Calculations on AlBAs2 (P-4m2, tetragonal) with LDA yield a hole effective mass (harmonic mean over directions) of 0.223 m_0.